First-principles data

InAl8 (I4/mmm, No. 139) by LDA -> N(E) within ~0.2 eV of EF 0.428 states/eV per atom
La2Rh4Ge3Si (P-4m2), neutral Ge vacancy (5-fold site), 30-atom cell, from the pure elements by SOGGA (remark: doubtful: it includes the strain energy of another functional's geometry) -> energy of formation 3.81 eV
Ga3As2Sb (Cmc21), (110) surface, 12.1 Å film by HISS+SOC -> ionization energy 5.33 eV
Zr3NbRu (R3m, No. 160) by PET-OMAD-S (machine-learned potential) -> atomic volume 18.9 A^3/atom
Pb4ZnSnHg2Te8 (C2/m, No. 12) by vdW-DF2 (remark: doubtful: it includes the strain energy of another functional's geometry) -> E_form -0.17 eV atom⁻¹
Sc3Ru2Au(101) surface (P4/mmm, No. 123), 12.3 Å thick layer by MGGAC -> WF 3.38 eV
HfIrRhNi (Pmmm, No. 47), neutral Rh-on-Ni antisite defect, pure-element reservoirs, 32-atom supercell by r2SCAN+rVV10 -> energy of formation -0.38 eV
Y4AgZn(110) surface (P4/mmm, No. 123), 10.0 Å thick layer by r2SCAN+D3(BJ)-ATM -> E_surf 1.11 J/m²
CaNi2In2 (C2/m) by HSE06 -> N(E) within ~0.2 eV of EF 0.422 states/eV per atom
FeNbO4 (iron(III) niobate) (C2/m, No. 12), F dopant on an O site (site 2 of 4), on 1 of 24 sublattice sites by r2SCAN+rVV10 (remark: not the ground state) -> total spin moment per cell 29 Bohr magnetons, highest spin magnetic moment among all atomic sites 4.006 Bohr magnetons
NiWO4 (nickel tungstate) (P21/c, No. 14), (010)-oriented surface, 4.7 Å thick layer by HSE06 -> theoretical bandgap 4.49 eV [experiment: bulk NiWO4 (wolframite, P2/c): band gap = 2.97 eV]
Bi3S4 (R-3m), sheet, 1 layer by r2SCAN+D3(BJ) -> E_form -0.34 eV atom⁻¹